First-principles data

HSE06 hybrid DFT gives a substitutional Ge impurity at the Zn site in chalcopyrite ZnSnAs$_{2}$ (on 1 of 8 sublattice sites) (remark: doubtful: it includes the strain energy of another functional's geometry) a substitution energy of 2.3 eV.
r2SCAN+SOC gives a W$_{3}$Si$_{4}$(100) slab in I4/mmm, No. 139 (film 7.9 angstroms in thickness) a work function φ of 4.6 eV.